DFT results

## H interstitial in 4:1:1 (In:Sn:Zn) amorphous In-Sn-Zn oxide
HSE06 hybrid DFT results
remark: a learned potential made the glass; not checked against measurements; the RPA puts such levels lower in energy; some of its traps are shallow in r2SCAN, and may ionise in a larger cell
std. dev. over samples of the +1/-1 transition energy level, most stable site for each charge: 0.10 eV